At the HSE12s level, K2MoF6 (potassium molybdenum fluoride) in P-3m1 (remark: doubtful: the cells may be in different spin or electronic states, so their differences needn't come from the stated change) shows a largest spin moment on one atom of 1.756 μB.
According to PBEsol, Cu2ZnTiS2Se2 in Fmm2 has a formation energy of -0.66 eV per atom.
At the PBEsol level, Sn3Se4 (tin selenide) in Pbam shows a volume of 27.4 Å³ per atom.
At the N12 level, Sr3In2Cu2O5Se2 in I4/mmm shows a calculated smallest direct gap of 0.222 eV.
According to PBEsol, Li4PtO4 (lithium platinum oxide) in I4/m (remark: doubtful: the cell is unstable against strain in DFT) has a bulk modulus of 46 GPa.
According to PBEsol, Ga2PAs in Cm ((010) in-plane biaxial strain of +2%) has an energy relative to the unstrained cell of 8.690 meV/atom and a mean in-plane stress, positive in tension of 3.183 GPa.
According to PBEsol+DMFT, CuV2S6 (copper vanadium sulfide) in C2/m has a calculated band gap of 0.00 eV.
According to SCAN, rutile hafnium oxide has a calculated band gap of 4.44 eV. Measurements on HfO2 (phase not stated) find a band gap of 5.5 eV.